First-principles data

- Lu4Sr3O9 (space group #155), CB electrons: HSE06 + SOC Seebeck coefficient at 600 K and a carrier concentration of 1e+18 cm⁻³ -483 μV/K, Seebeck coefficient at 600 K and a carrier concentration of 1e+19 cm⁻³ -288 μV/K, Seebeck coefficient at 600 K and a carrier concentration of 1e+20 cm⁻³ -116 μV/K
- KMgH9C2O10 (space group P-1), electrons: r2SCAN + SOC Seebeck coefficient at 600 K and a carrier concentration of 1e+18 cm⁻³ -516 μV/K, Seebeck coefficient at 600 K and a carrier concentration of 1e+19 cm⁻³ -319 μV/K, Seebeck coefficient at 600 K and a carrier concentration of 1e+20 cm⁻³ -141 μV/K
- ZrPbS3 (space group #62), holes: r2SCAN + SOC Seebeck coefficient at 600 K and a carrier concentration of 1e+18 cm⁻³ 657 μV/K, Seebeck coefficient at 600 K and a carrier concentration of 1e+19 cm⁻³ 459 μV/K, Seebeck coefficient at 600 K and a carrier concentration of 1e+20 cm⁻³ 265 μV/K, Seebeck coefficient at 600 K and a carrier concentration of 1e+21 cm⁻³ 95 μV/K
- BaAgVS4 (space group P21/m), holes: HSE06 + SOC Seebeck coefficient at 600 K and a carrier concentration of 1e+18 cm⁻³ 692 μV/K, Seebeck coefficient at 600 K and a carrier concentration of 1e+19 cm⁻³ 494 μV/K, Seebeck coefficient at 600 K and a carrier concentration of 1e+20 cm⁻³ 299 μV/K, Seebeck coefficient at 600 K and a carrier concentration of 1e+21 cm⁻³ 128 μV/K
- SnBiBS4 (space group #4), CB electrons: HSE06 + SOC Seebeck coefficient at 600 K and a carrier concentration of 1e+18 cm⁻³ -735 μV/K, Seebeck coefficient at 600 K and a carrier concentration of 1e+19 cm⁻³ -536 μV/K, Seebeck coefficient at 600 K and a carrier concentration of 1e+20 cm⁻³ -339 μV/K, Seebeck coefficient at 600 K and a carrier concentration of 1e+21 cm⁻³ -151 μV/K
- WTa12O33 (space group #5), CB electrons: HSE06 + SOC Seebeck coefficient at 600 K and a carrier concentration of 1e+18 cm⁻³ -559 μV/K, Seebeck coefficient at 600 K and a carrier concentration of 1e+19 cm⁻³ -362 μV/K, Seebeck coefficient at 600 K and a carrier concentration of 1e+20 cm⁻³ -173 μV/K, Seebeck coefficient at 600 K and a carrier concentration of 1e+21 cm⁻³ -46 μV/K
- SiAsSe (space group #52), holes: HSE06 + SOC Seebeck coefficient at 600 K and a carrier concentration of 1e+18 cm⁻³ 726 μV/K, Seebeck coefficient at 600 K and a carrier concentration of 1e+19 cm⁻³ 528 μV/K, Seebeck coefficient at 600 K and a carrier concentration of 1e+20 cm⁻³ 330 μV/K, Seebeck coefficient at 600 K and a carrier concentration of 1e+21 cm⁻³ 138 μV/K
- TaBaS3 (space group #194), holes: r2SCAN + SOC (remark: The undoped crystal's own electrons and holes change the coefficient by 10 μV/K or more up to 10²¹ per cm³ at 300 K, up to 10²¹ at 600 K and up to 10²¹ at 900 K, and the second set's often at heavier doping and lower temperature too. Those values, of which some even have their sign reversed, hang on the overlap, and on giving electrons and holes the same relaxation time. r2SCAN can close a real gap) Seebeck coefficient at 600 K and a carrier concentration of 1e+18 cm⁻³ 3 μV/K, Seebeck coefficient at 600 K and a carrier concentration of 1e+19 cm⁻³ 3 μV/K, Seebeck coefficient at 600 K and a carrier concentration of 1e+20 cm⁻³ 2 μV/K, Seebeck coefficient at 600 K and a carrier concentration of 1e+21 cm⁻³ -5 μV/K
- SnSbBS4 (space group #4), holes: r2SCAN + SOC Seebeck coefficient at 600 K and a carrier concentration of 1e+18 cm⁻³ 668 μV/K, Seebeck coefficient at 600 K and a carrier concentration of 1e+19 cm⁻³ 470 μV/K, Seebeck coefficient at 600 K and a carrier concentration of 1e+20 cm⁻³ 272 μV/K, Seebeck coefficient at 600 K and a carrier concentration of 1e+21 cm⁻³ 86 μV/K
- CsLaS2 (space group R-3m), holes: r2SCAN + SOC Seebeck coefficient at 600 K and a carrier concentration of 1e+18 cm⁻³ 801 μV/K, Seebeck coefficient at 600 K and a carrier concentration of 1e+19 cm⁻³ 603 μV/K, Seebeck coefficient at 600 K and a carrier concentration of 1e+20 cm⁻³ 406 μV/K, Seebeck coefficient at 600 K and a carrier concentration of 1e+21 cm⁻³ 216 μV/K
- ErO2H2Cl (space group #11), holes: r2SCAN + SOC Seebeck coefficient at 600 K and a carrier concentration of 1e+18 cm⁻³ 684 μV/K, Seebeck coefficient at 600 K and a carrier concentration of 1e+19 cm⁻³ 486 μV/K, Seebeck coefficient at 600 K and a carrier concentration of 1e+20 cm⁻³ 292 μV/K, Seebeck coefficient at 600 K and a carrier concentration of 1e+21 cm⁻³ 129 μV/K
- V2AgTlO6 (space group #15), CB electrons: HSE06 + SOC (remark: The electrons are so heavy that they may hop rather than move in bands, which the calculation assumes) Seebeck coefficient at 600 K and a carrier concentration of 1e+18 cm⁻³ -826 μV/K, Seebeck coefficient at 600 K and a carrier concentration of 1e+19 cm⁻³ -627 μV/K, Seebeck coefficient at 600 K and a carrier concentration of 1e+20 cm⁻³ -429 μV/K, Seebeck coefficient at 600 K and a carrier concentration of 1e+21 cm⁻³ -229 μV/K